Simulation summary

1. La2Pb2S3OCl2 (space group Pm): DFT-HSE06 average distance between O and its 4 nearest neighbours 2.551 Å, average distance between S and its 4 nearest neighbours 2.826 Å